| crystal | symmetry | theory | enthalpy of formation [eV per atom] |
|---|---|---|---|
| LuBe13 | Fm-3c, no. 226 | r2SCAN meta-GGA | -0.19 |
| Y4Pd12Zn | Im-3m, no. 229 | r2SCAN meta-GGA | -0.87 |
| Cs3Li2PuCl9 | P-3m1, no. 164 | r2SCAN+U | -2.19 |
| ZrRuIrAl | F-43m, no. 216 | r2SCAN meta-GGA | -0.97 |